With PBEsol, we obtain for anti-rutile Ti₂N(100) (12.3 Å film) a computed band gap E_g of 0.0 eV.